DFT results

compound; functional; remark; work of separation [J/m²]
Mo(110) [Im3̄m] grown on Al₂O₃(100) [C2/m], coincidence cell 2; r2SCAN+rVV10; this method failed a lab check: work of separation; 0.942